Task: estimate the transition-state theory on rev-vdW-DF2//r2SCAN+rVV10 result for the reaction RuO4 → RuO3* + O* at a full inhibitor layer of N,N-dimethylaniline (bound by PhNMe2 → C8H10N* + ½ H2; 2.2 per nm²), less one molecule per cell, on bare TiN(100) (1.78 nm² cell, gas at 10 Pa) (remark: not checked against measurements; from a constrained structure, not a true saddle; its electronic state is in doubt; with estimated vibrations).
Answer: log10 of the reaction probability per collision (250 °C) 0.0